DFT results

* Ni2HfSb [P63/mmc, No. 194], cell and coordinates from the r²SCAN meta-GGA: HSE06 hybrid DFT areal ballistic conductance for transport normal to the (0001) plane 0.270 ×10¹⁵ S/m², areal ballistic conductance for transport normal to the (10-10) plane 0.571 ×10¹⁵ S/m², areal ballistic conductance for transport normal to the (11-20) plane 0.574 ×10¹⁵ S/m², areal ballistic conductance for transport normal to the (10-11) plane 0.530 ×10¹⁵ S/m²
* gas-phase reaction BiF3 → BiF2 + F: CCSD(T)//PBE0-D3(BJ) (remark: not checked against measurements) BDE at 298 K 426.8 kJ/mol
* SiH2CH3 adsorbed on Si-terminated HfSi(210) (axes b < c < a): rev-vdW-DF2 (remark: this method missed its lab check) formation energy w.r.t. CH4(g) + SiH4(g) + H2(g) -0.89 eV
* gaseous CoCp(CO)2⁺, doublet, cation of: dicarbonyl(cyclopentadienyl)cobalt: ωB97X-D3(BJ) Hirshfeld partial charge on cobalt 0.20 e, Hirshfeld charge of the cyclopentadienyl ligand 0.41 e, Hirshfeld charge per carbonyl ligand 0.20 e, Hirshfeld spin population ρ_spin(Co) 0.98, Hirshfeld ρ_spin(Cp) 0.00, ρ_spin per CO ligand (Hirshfeld) 0.01